Relaxed structures from a DFT study of Sn on Ag's site at the 1/2⟨110⟩ edge dislocation in Ag (Fm-3m)

They can include metastable forms and reference structures, such as a clean host or a free molecule. Learned potentials proposed many of the starting structures, and made any amorphous part.

The defect in the dipole's cell (Ag743Sn), relaxed in PBEsol with the first 504 atoms held:
744
Lattice="44.7243 0 0 0.0742 28.0606 2.4825 0 0 9.93" pbc="T T T"
Ag 2.851 1.278 0.74
Ag 17.828 1.309 0.727
Ag 5.831 1.37 0.713
Ag 8.823 1.406 0.7
Ag 11.834 1.407 0.698
Ag 14.84 1.382 0.706
Ag 21.371 8.113 0.733
Ag 35.686 0.871 0.828
Ag 38.652 0.923 0.821
Ag 41.619 1.02 0.801
Ag 44.594 1.149 0.772
Ag 20.813 1.187 0.76
Ag 2.205 8.219 0.763
Ag 18.615 8.267 0.823
Ag 4.942 8.344 0.886
Ag 15.89 8.344 0.969
Ag 7.666 8.354 1.034
Ag 10.408 8.318 1.119
Ag 13.159 8.323 1.093
Ag 7.291 3.689 1.427
Ag 10.323 3.689 1.405
Ag 13.361 3.683 1.412
Ag 16.388 3.652 1.448
Ag 22.384 3.413 1.539
Ag 1.283 3.509 1.516
Ag 19.396 3.549 1.497
Ag 4.277 3.631 1.471
Ag 34.165 10.188 1.512
Ag 36.99 10.206 1.524
Ag 39.812 10.262 1.542
Ag 28.304 3.215 1.581
Ag 31.247 3.175 1.585
Ag 34.188 3.17 1.587
Ag 37.128 3.201 1.586
Ag 25.353 3.294 1.567
Ag 40.073 3.27 1.574
Ag 43.03 3.377 1.551
Ag 42.62 10.367 1.566
Ag 0.684 10.513 1.605
Ag 20.121 10.562 1.635
Ag 39.712 17.345 1.584
Ag 3.462 10.659 1.667
Ag 6.243 10.733 1.748
Ag 17.342 10.686 1.708
Ag 42.49 17.479 1.653
Ag 0.55 17.631 1.697
Ag 3.353 17.748 1.724
Ag 6.171 17.817 1.743
Ag 14.646 17.824 1.748
Ag 9.02 10.729 1.817
Ag 11.79 10.718 1.832
Ag 14.562 10.723 1.789
Ag 8.997 17.844 1.758
Ag 11.822 17.844 1.761
Ag 8.808 5.973 2.09
Ag 11.844 5.965 2.076
Ag 14.892 5.957 2.115
Ag 17.975 5.896 2.209
Ag 5.738 5.956 2.161
Ag 41.464 5.625 2.344
Ag 23.972 5.651 2.331
Ag 44.409 5.737 2.311
Ag 21.005 5.773 2.288
Ag 2.676 5.865 2.253
Ag 29.819 5.511 2.363
Ag 32.726 5.492 2.366
Ag 35.631 5.503 2.367
Ag 38.542 5.545 2.361
Ag 26.904 5.562 2.354
Ag 38.371 12.588 2.378
Ag 41.173 12.672 2.41
Ag 43.964 12.809 2.443
Ag 7.437 27.154 2.445
Ag 10.408 27.176 2.444
Ag 13.383 27.163 2.445
Ag 2.026 12.96 2.481
Ag 4.818 13.067 2.527
Ag 40.976 19.775 2.482
Ag 40.269 26.726 2.541
Ag 43.249 26.849 2.509
Ag 1.503 26.981 2.479
Ag 4.472 27.089 2.455
Ag 16.354 27.112 2.452
Ag 7.614 13.105 2.576
Ag 10.404 13.104 2.605
Ag 13.193 13.098 2.594
Ag 15.985 13.076 2.55
Ag 43.745 19.926 2.555
Ag 1.839 20.052 2.575
Ag 4.688 20.14 2.578
Ag 7.549 20.188 2.581
Ag 10.413 20.203 2.584
Ag 13.275 20.193 2.583
Ag 37.287 26.649 2.564
Ag 1.36 1.215 3.238
Ag 4.34 1.331 3.207
Ag 19.32 1.252 3.226
Ag 7.325 1.394 3.187
Ag 10.328 1.41 3.181
Ag 13.339 1.399 3.183
Ag 16.335 1.353 3.197
Ag 31.307 7.837 3.17
Ag 34.17 7.833 3.171
Ag 25.595 7.933 3.179
Ag 28.447 7.867 3.174
Ag 37.033 7.854 3.174
Ag 39.893 7.911 3.177
Ag 22.768 8.042 3.195
Ag 42.737 8.008 3.181
Ag 0.821 8.142 3.21
Ag 39.749 14.986 3.238
Ag 34.2 0.86 3.31
Ag 37.169 0.891 3.308
Ag 40.134 0.966 3.295
Ag 43.105 1.082 3.269
Ag 19.987 8.192 3.252
Ag 3.578 8.291 3.299
Ag 42.539 15.107 3.282
Ag 0.601 15.26 3.319
Ag 17.251 8.322 3.375
Ag 6.304 8.363 3.445
Ag 3.395 15.386 3.351
Ag 6.198 15.457 3.383
Ag 9.004 15.478 3.409
Ag 11.808 15.476 3.415
Ag 14.612 15.46 3.395
Ag 0.195 22.325 3.434
Ag 3.134 22.431 3.405
Ag 6.052 22.502 3.391
Ag 8.961 22.537 3.387
Ag 11.866 22.54 3.388
Ag 14.774 22.515 3.392
Ag 14.527 8.338 3.522
Ag 41.941 22.197 3.485
Ag 9.034 8.334 3.572
Ag 11.785 8.315 3.603
Ag 38.895 22.092 3.571
Ag 5.781 3.67 3.93
Ag 8.806 3.692 3.894
Ag 11.843 3.686 3.887
Ag 14.876 3.675 3.91
Ag 23.871 3.349 4.037
Ag 41.549 3.32 4.047
Ag 44.516 3.442 4.017
Ag 20.892 3.481 4.002
Ag 2.778 3.575 3.977
Ag 17.894 3.609 3.955
Ag 35.578 10.193 3.999
Ag 38.402 10.228 4.015
Ag 41.218 10.309 4.035
Ag 26.83 3.249 4.058
Ag 29.776 3.19 4.066
Ag 32.718 3.168 4.068
Ag 35.658 3.181 4.069
Ag 38.599 3.23 4.064
Ag 44.016 10.436 4.065
Ag 2.073 10.59 4.115
Ag 41.101 17.405 4.104
Ag 18.733 10.634 4.151
Ag 4.852 10.708 4.189
Ag 15.952 10.715 4.233
Ag 43.88 17.557 4.16
Ag 1.949 17.695 4.195
Ag 4.76 17.789 4.216
Ag 7.584 17.835 4.234
Ag 10.41 17.846 4.244
Ag 13.234 17.837 4.239
Ag 43.327 24.556 4.23
Ag 1.575 24.684 4.197
Ag 4.529 24.784 4.176
Ag 7.472 24.844 4.168
Ag 16.298 24.805 4.175
Ag 10.412 24.866 4.168
Ag 13.353 24.854 4.169
Ag 7.633 10.738 4.27
Ag 10.406 10.721 4.314
Ag 13.175 10.72 4.3
Ag 40.337 24.427 4.273
Ag 16.433 5.937 4.64
Ag 7.278 5.972 4.6
Ag 10.327 5.968 4.559
Ag 13.363 5.963 4.571
Ag 19.499 5.839 4.736
Ag 4.199 5.92 4.693
Ag 28.363 5.532 4.842
Ag 31.273 5.498 4.847
Ag 34.178 5.494 4.849
Ag 37.086 5.52 4.848
Ag 25.441 5.602 4.827
Ag 40.001 5.581 4.837
Ag 22.495 5.708 4.795
Ag 42.932 5.678 4.812
Ag 1.173 5.801 4.769
Ag 36.968 12.568 4.845
Ag 39.773 12.623 4.877
Ag 42.57 12.736 4.909
Ag 0.633 12.886 4.944
Ag 39.609 19.711 4.902
Ag 2.988 27.04 4.948
Ag 5.954 27.127 4.931
Ag 14.869 27.143 4.93
Ag 17.839 27.069 4.942
Ag 8.922 27.17 4.926
Ag 11.896 27.174 4.927
Ag 3.421 13.022 4.986
Ag 17.383 13.045 5.007
Ag 6.216 13.094 5.035
Ag 42.354 19.851 5.01
Ag 38.779 26.68 5.037
Ag 41.759 26.784 5.008
Ag 44.739 26.916 4.976
Ag 9.01 13.107 5.078
Ag 11.798 13.101 5.087
Ag 14.588 13.092 5.058
Ag 0.425 19.994 5.052
Ag 3.261 20.101 5.06
Ag 6.118 20.168 5.062
Ag 8.981 20.199 5.065
Ag 11.844 20.201 5.067
Ag 14.705 20.178 5.064
Ag 44.594 1.149 5.736
Ag 20.813 1.187 5.725
Ag 2.851 1.278 5.705
Ag 17.828 1.309 5.692
Ag 5.831 1.37 5.678
Ag 8.823 1.406 5.665
Ag 11.834 1.407 5.663
Ag 14.84 1.382 5.671
Ag 29.877 7.848 5.654
Ag 32.739 7.832 5.652
Ag 35.602 7.84 5.655
Ag 27.019 7.895 5.659
Ag 38.464 7.878 5.658
Ag 24.177 7.982 5.667
Ag 41.318 7.954 5.66
Ag 21.371 8.113 5.698
Ag 44.147 8.07 5.673
Ag 2.206 8.219 5.728
Ag 38.352 14.95 5.695
Ag 41.145 15.039 5.744
Ag 35.686 0.87 5.793
Ag 38.651 0.923 5.786
Ag 41.619 1.02 5.766
Ag 18.615 8.267 5.788
Ag 43.932 15.184 5.784
Ag 1.997 15.329 5.818
Ag 4.796 15.429 5.849
Ag 4.942 8.344 5.851
Ag 15.89 8.344 5.934
Ag 16.013 15.44 5.86
Ag 7.601 15.472 5.88
Ag 10.407 15.479 5.898
Ag 13.21 15.471 5.89
Ag 43.437 22.262 5.939
Ag 1.668 22.382 5.9
Ag 4.594 22.471 5.879
Ag 7.507 22.523 5.871
Ag 10.414 22.542 5.87
Ag 13.32 22.531 5.872
Ag 7.666 8.354 5.999
Ag 40.428 22.137 6.005
Ag 10.408 8.318 6.084
Ag 13.159 8.323 6.058
Ag 4.277 3.631 6.436
Ag 7.291 3.689 6.392
Ag 10.324 3.689 6.37
Ag 13.361 3.683 6.378
Ag 16.388 3.652 6.413
Ag 28.304 3.215 6.546
Ag 25.353 3.294 6.532
Ag 40.073 3.27 6.54
Ag 22.384 3.413 6.504
Ag 43.03 3.377 6.516
Ag 1.283 3.509 6.481
Ag 19.396 3.549 6.462
Ag 34.165 10.188 6.477
Ag 36.99 10.206 6.489
Ag 39.812 10.262 6.507
Ag 42.62 10.367 6.531
Ag 39.712 17.345 6.549
Ag 31.247 3.175 6.55
Ag 34.188 3.17 6.552
Ag 37.128 3.201 6.55
Ag 0.684 10.512 6.57
Ag 20.121 10.562 6.6
Ag 3.462 10.659 6.632
Ag 42.49 17.479 6.618
Ag 8.942 24.859 6.65
Ag 6.243 10.733 6.713
Ag 17.343 10.687 6.673
Ag 0.55 17.631 6.662
Ag 3.353 17.748 6.689
Ag 6.171 17.817 6.708
Ag 8.997 17.844 6.723
Ag 11.822 17.844 6.725
Ag 14.646 17.824 6.713
Ag 41.834 24.489 6.733
Ag 0.092 24.622 6.695
Ag 3.054 24.738 6.667
Ag 6.001 24.819 6.653
Ag 14.825 24.834 6.654
Ag 11.883 24.864 6.651
Ag 9.02 10.73 6.781
Ag 11.79 10.718 6.797
Ag 14.563 10.723 6.754
Ag 38.835 24.379 6.779
Ag 11.843 5.965 7.041
Ag 5.738 5.956 7.126
Ag 8.807 5.973 7.055
Ag 14.893 5.957 7.08
Ag 2.676 5.865 7.218
Ag 17.974 5.896 7.174
Ag 29.819 5.511 7.328
Ag 32.726 5.492 7.331
Ag 35.631 5.503 7.332
Ag 38.542 5.546 7.326
Ag 26.904 5.562 7.319
Ag 41.464 5.625 7.309
Ag 23.972 5.651 7.296
Ag 44.409 5.737 7.276
Ag 21.005 5.773 7.252
Ag 38.371 12.589 7.343
Ag 41.173 12.673 7.375
Ag 43.964 12.809 7.408
Ag 2.026 12.96 7.446
Ag 40.976 19.775 7.447
Ag 1.503 26.981 7.444
Ag 4.472 27.089 7.42
Ag 16.354 27.112 7.416
Ag 7.437 27.154 7.41
Ag 10.408 27.176 7.409
Ag 13.383 27.163 7.411
Ag 4.818 13.067 7.492
Ag 7.614 13.105 7.541
Ag 15.985 13.076 7.515
Ag 43.745 19.926 7.52
Ag 1.839 20.052 7.54
Ag 4.688 20.14 7.543
Ag 7.549 20.188 7.546
Ag 10.413 20.203 7.549
Ag 13.275 20.193 7.548
Ag 37.287 26.649 7.529
Ag 40.269 26.726 7.506
Ag 43.249 26.849 7.474
Ag 10.404 13.104 7.57
Ag 13.192 13.098 7.559
Ag 10.327 1.41 8.146
Ag 13.339 1.398 8.148
Ag 31.307 7.837 8.135
Ag 34.17 7.833 8.136
Ag 25.595 7.933 8.144
Ag 28.447 7.867 8.139
Ag 37.033 7.854 8.139
Ag 39.893 7.911 8.141
Ag 42.737 8.008 8.146
Ag 43.105 1.082 8.234
Ag 1.36 1.215 8.203
Ag 4.34 1.331 8.172
Ag 19.32 1.252 8.191
Ag 7.325 1.394 8.152
Ag 16.335 1.353 8.162
Ag 22.768 8.043 8.16
Ag 0.821 8.142 8.175
Ag 19.987 8.192 8.217
Ag 39.749 14.986 8.203
Ag 42.539 15.107 8.247
Ag 34.2 0.86 8.275
Ag 37.169 0.891 8.273
Ag 40.134 0.966 8.26
Ag 3.578 8.291 8.264
Ag 17.251 8.322 8.34
Ag 0.601 15.26 8.284
Ag 3.395 15.386 8.316
Ag 6.198 15.457 8.348
Ag 6.304 8.363 8.41
Ag 9.004 15.478 8.374
Ag 11.808 15.476 8.38
Ag 14.612 15.46 8.36
Ag 41.941 22.198 8.45
Ag 0.196 22.325 8.399
Ag 3.134 22.43 8.37
Ag 6.052 22.502 8.356
Ag 8.961 22.537 8.352
Ag 11.866 22.54 8.353
Ag 14.774 22.515 8.357
Ag 9.034 8.333 8.537
Ag 14.527 8.338 8.487
Ag 38.895 22.092 8.536
Ag 11.785 8.315 8.568
Ag 2.778 3.575 8.942
Ag 17.894 3.609 8.92
Ag 5.782 3.67 8.895
Ag 8.805 3.692 8.86
Ag 11.843 3.686 8.852
Ag 14.877 3.675 8.874
Ag 26.83 3.249 9.023
Ag 29.776 3.19 9.031
Ag 32.718 3.168 9.033
Ag 35.658 3.181 9.034
Ag 38.599 3.23 9.029
Ag 23.871 3.349 9.002
Ag 41.55 3.319 9.012
Ag 44.516 3.442 8.982
Ag 20.893 3.481 8.967
Ag 35.578 10.193 8.964
Ag 38.402 10.228 8.98
Ag 41.218 10.309 9
Ag 44.016 10.436 9.03
Ag 2.073 10.59 9.08
Ag 18.732 10.634 9.116
Ag 41.101 17.405 9.068
Ag 43.88 17.557 9.124
Ag 4.529 24.783 9.141
Ag 7.472 24.844 9.133
Ag 16.298 24.805 9.14
Ag 10.413 24.866 9.133
Ag 13.353 24.854 9.134
Ag 4.852 10.708 9.154
Ag 7.633 10.737 9.235
Ag 15.952 10.715 9.198
Ag 1.949 17.695 9.159
Ag 4.761 17.789 9.18
Ag 7.584 17.835 9.198
Ag 10.41 17.847 9.208
Ag 13.234 17.837 9.203
Ag 40.337 24.427 9.238
Ag 43.327 24.556 9.195
Ag 1.575 24.684 9.162
Ag 10.405 10.721 9.279
Ag 13.175 10.721 9.265
Ag 10.328 5.968 9.524
Ag 13.363 5.963 9.535
Ag 16.434 5.937 9.606
Ag 7.278 5.973 9.566
Ag 1.173 5.801 9.734
Ag 19.5 5.839 9.701
Ag 4.199 5.92 9.658
Ag 28.363 5.532 9.807
Ag 31.273 5.498 9.812
Ag 34.178 5.494 9.814
Ag 37.086 5.52 9.813
Ag 25.441 5.602 9.792
Ag 40.001 5.581 9.802
Ag 22.495 5.708 9.76
Ag 42.932 5.678 9.777
Ag 36.968 12.568 9.81
Ag 39.773 12.623 9.842
Ag 42.57 12.736 9.874
Ag 0.633 12.886 9.909
Ag 39.609 19.711 9.866
Ag 44.739 26.916 9.94
Ag 2.988 27.04 9.912
Ag 5.954 27.127 9.895
Ag 14.869 27.143 9.894
Ag 17.839 27.069 9.906
Ag 8.921 27.17 9.89
Ag 11.896 27.174 9.892
Ag 3.421 13.022 9.951
Ag 17.383 13.045 9.972
Ag 6.216 13.094 10
Ag 9.01 13.106 10.043
Ag 14.588 13.092 10.023
Ag 42.354 19.851 9.974
Ag 0.425 19.994 10.016
Ag 3.261 20.101 10.024
Ag 6.118 20.168 10.026
Ag 8.981 20.199 10.029
Ag 11.844 20.201 10.031
Ag 14.705 20.178 10.028
Ag 38.779 26.68 10.001
Ag 41.759 26.784 9.972
Ag 11.798 13.101 10.052
Ag 29.877 7.848 10.619
Ag 32.739 7.832 10.617
Ag 35.602 7.84 10.62
Ag 27.019 7.895 10.624
Ag 38.464 7.878 10.623
Ag 24.177 7.982 10.632
Ag 41.318 7.954 10.625
Ag 44.147 8.07 10.638
Ag 38.352 14.95 10.66
Ag 41.145 15.039 10.708
Ag 43.932 15.184 10.748
Ag 1.997 15.329 10.782
Ag 4.796 15.429 10.813
Ag 16.014 15.439 10.824
Ag 7.601 15.472 10.844
Ag 4.595 22.471 10.843
Ag 7.507 22.523 10.835
Ag 10.414 22.542 10.834
Ag 13.32 22.531 10.836
Ag 10.406 15.479 10.862
Ag 13.21 15.471 10.854
Ag 43.437 22.262 10.903
Ag 1.668 22.382 10.864
Ag 40.428 22.137 10.969
Ag 3.054 24.739 11.631
Ag 6.002 24.819 11.617
Ag 14.825 24.834 11.618
Ag 8.943 24.859 11.614
Ag 11.883 24.864 11.615
Ag 38.835 24.379 11.743
Ag 41.834 24.489 11.697
Ag 0.092 24.622 11.659
Ag 26.769 0.947 0.815
Ag 29.74 0.884 0.824
Ag 32.714 0.861 0.827
Ag 23.794 1.054 0.793
Ag 28.518 10.217 1.529
Ag 31.34 10.192 1.513
Ag 25.702 10.284 1.553
Ag 22.903 10.404 1.585
Ag 25.82 17.35 1.587
Ag 23.041 17.506 1.648
Ag 20.26 17.662 1.691
Ag 17.46 17.768 1.721
Ag 32.782 19.717 2.15
Ag 30.047 19.701 2.195
Ag 35.525 19.689 2.208
Ag 32.761 12.555 2.338
Ag 35.565 12.557 2.349
Sn 27.288 19.733 2.331
Ag 38.249 19.674 2.346
Ag 27.155 12.599 2.388
Ag 29.958 12.563 2.354
Ag 24.357 12.699 2.422
Ag 21.567 12.85 2.456
Ag 18.779 12.995 2.499
Ag 24.527 19.802 2.471
Ag 21.78 19.959 2.548
Ag 25.291 26.761 2.532
Ag 22.306 26.886 2.502
Ag 19.326 27.015 2.471
Ag 18.972 20.08 2.571
Ag 16.131 20.156 2.578
Ag 31.284 26.637 2.571
Ag 34.294 26.627 2.575
Ag 28.28 26.673 2.557
Ag 28.582 14.936 3.196
Ag 31.373 14.931 3.154
Ag 34.161 14.927 3.15
Ag 36.954 14.931 3.187
Ag 25.786 15.001 3.246
Ag 28.254 0.909 3.304
Ag 31.226 0.867 3.308
Ag 25.284 0.994 3.288
Ag 22.305 1.12 3.26
Ag 22.997 15.139 3.285
Ag 20.21 15.296 3.319
Ag 17.414 15.406 3.357
Ag 20.628 22.36 3.435
Ag 17.69 22.456 3.406
Ag 23.604 22.236 3.488
Ag 26.653 22.16 3.591
Ag 29.775 22.082 3.669
Ag 32.789 22.067 3.678
Ag 35.823 22.059 3.652
Ag 32.775 17.314 3.92
Ag 35.545 17.298 3.948
Ag 27.108 10.244 4.024
Ag 29.928 10.201 4.003
Ag 32.752 10.189 3.993
Ag 27.219 17.304 4.049
Ag 30.007 17.302 3.96
Ag 38.322 17.308 4.024
Ag 24.301 10.338 4.051
Ag 21.511 10.482 4.09
Ag 24.431 17.427 4.111
Ag 21.655 17.593 4.154
Ag 18.863 17.723 4.189
Ag 16.054 17.801 4.218
Ag 22.222 24.594 4.228
Ag 19.251 24.717 4.194
Ag 34.306 24.344 4.348
Ag 28.246 24.377 4.313
Ag 31.279 24.359 4.349
Ag 37.331 24.351 4.319
Ag 25.212 24.47 4.27
Ag 31.404 19.714 4.648
Ag 34.155 19.707 4.649
Ag 31.359 12.56 4.826
Ag 34.163 12.554 4.823
Ag 28.666 19.682 4.77
Ag 36.889 19.671 4.753
Ag 25.755 12.646 4.888
Ag 28.556 12.579 4.853
Ag 22.962 12.773 4.921
Ag 25.914 19.744 4.91
Ag 20.174 12.929 4.958
Ag 23.171 19.886 5.002
Ag 20.383 20.027 5.047
Ag 29.779 26.648 5.048
Ag 26.787 26.707 5.028
Ag 23.796 26.821 5.002
Ag 20.814 26.954 4.969
Ag 17.554 20.124 5.058
Ag 32.79 26.63 5.058
Ag 35.794 26.632 5.053
Ag 32.767 14.931 5.629
Ag 35.557 14.926 5.647
Ag 29.977 14.936 5.655
Ag 27.184 14.965 5.709
Ag 26.769 0.944 5.779
Ag 29.738 0.882 5.788
Ag 32.714 0.86 5.792
Ag 23.797 1.051 5.757
Ag 24.392 15.067 5.751
Ag 21.604 15.222 5.784
Ag 18.812 15.358 5.82
Ag 22.109 22.3 5.942
Ag 19.156 22.413 5.901
Ag 16.23 22.491 5.88
Ag 25.121 22.178 6.012
Ag 28.22 22.093 6.109
Ag 37.357 22.065 6.099
Ag 31.276 22.071 6.159
Ag 34.301 22.063 6.153
Ag 31.389 17.315 6.416
Ag 34.158 17.308 6.408
Ag 28.517 10.22 6.495
Ag 31.34 10.193 6.479
Ag 25.702 10.287 6.519
Ag 28.613 17.31 6.481
Ag 36.932 17.295 6.464
Ag 22.903 10.405 6.55
Ag 25.827 17.371 6.557
Ag 23.046 17.512 6.616
Ag 20.262 17.663 6.655
Ag 17.461 17.768 6.687
Ag 23.717 24.526 6.731
Ag 20.734 24.659 6.692
Ag 17.772 24.766 6.665
Ag 32.789 24.349 6.835
Ag 35.819 24.341 6.819
Ag 26.729 24.405 6.767
Ag 29.757 24.361 6.814
Ag 32.778 19.717 7.116
Ag 30.029 19.705 7.17
Ag 35.524 19.689 7.172
Ag 29.958 12.567 7.319
Ag 32.762 12.555 7.303
Ag 35.566 12.557 7.314
Ag 27.29 19.7 7.297
Ag 38.249 19.675 7.311
Ag 27.155 12.607 7.354
Ag 24.357 12.702 7.387
Ag 21.567 12.85 7.42
Ag 24.552 19.804 7.43
Ag 19.325 27.016 7.437
Ag 18.779 12.995 7.463
Ag 21.785 19.958 7.511
Ag 18.973 20.08 7.537
Ag 16.131 20.156 7.544
Ag 31.282 26.634 7.536
Ag 34.293 26.626 7.54
Ag 28.279 26.667 7.521
Ag 25.295 26.754 7.496
Ag 22.306 26.886 7.468
Ag 31.375 14.933 8.118
Ag 34.163 14.926 8.115
Ag 22.306 1.118 8.224
Ag 28.583 14.945 8.162
Ag 36.955 14.931 8.151
Ag 25.786 15.008 8.212
Ag 22.995 15.139 8.248
Ag 28.254 0.91 8.267
Ag 31.225 0.868 8.272
Ag 25.283 0.995 8.251
Ag 20.207 15.294 8.284
Ag 17.413 15.405 8.322
Ag 23.61 22.229 8.45
Ag 20.629 22.358 8.401
Ag 17.691 22.456 8.371
Ag 26.67 22.123 8.535
Ag 29.761 22.084 8.616
Ag 32.792 22.069 8.642
Ag 35.825 22.059 8.616
Ag 30.005 17.311 8.922
Ag 32.777 17.313 8.885
Ag 35.545 17.298 8.912
Ag 27.108 10.246 8.988
Ag 29.928 10.202 8.967
Ag 32.752 10.188 8.958
Ag 24.3 10.339 9.015
Ag 27.221 17.324 8.994
Ag 38.323 17.308 8.989
Ag 21.51 10.481 9.055
Ag 24.432 17.427 9.066
Ag 21.653 17.588 9.119
Ag 18.862 17.721 9.154
Ag 16.053 17.801 9.182
Ag 25.224 24.458 9.228
Ag 22.226 24.59 9.191
Ag 19.252 24.716 9.159
Ag 34.306 24.344 9.313
Ag 28.239 24.378 9.274
Ag 31.272 24.356 9.312
Ag 37.331 24.351 9.284
Ag 31.404 19.716 9.608
Ag 34.154 19.708 9.613
Ag 28.664 19.703 9.684
Ag 36.888 19.671 9.718
Ag 28.556 12.579 9.818
Ag 31.36 12.558 9.789
Ag 34.164 12.553 9.787
Ag 25.909 19.736 9.827
Ag 25.755 12.645 9.853
Ag 22.96 12.771 9.885
Ag 20.173 12.927 9.923
Ag 20.815 26.952 9.933
Ag 23.169 19.879 9.96
Ag 20.383 20.024 10.01
Ag 17.555 20.123 10.023
Ag 29.778 26.648 10.013
Ag 32.788 26.628 10.021
Ag 35.794 26.632 10.018
Ag 26.785 26.706 9.994
Ag 23.801 26.816 9.964
Ag 29.982 14.931 10.618
Ag 32.771 14.928 10.593
Ag 35.558 14.925 10.612
Ag 27.183 14.961 10.669
Ag 24.387 15.063 10.713
Ag 21.601 15.218 10.749
Ag 18.812 15.357 10.786
Ag 16.232 22.49 10.845
Ag 22.114 22.295 10.904
Ag 19.158 22.412 10.866
Ag 25.107 22.181 10.959
Ag 28.241 22.127 11.057
Ag 31.283 22.075 11.119
Ag 34.305 22.063 11.118
Ag 37.357 22.065 11.065
Ag 28.621 17.287 11.437
Ag 31.395 17.309 11.376
Ag 34.162 17.306 11.374
Ag 36.934 17.295 11.429
Ag 17.774 24.766 11.63
Ag 26.723 24.413 11.737
Ag 23.719 24.526 11.694
Ag 20.737 24.656 11.655
Ag 35.821 24.342 11.784
Ag 29.762 24.367 11.785
Ag 32.793 24.351 11.799
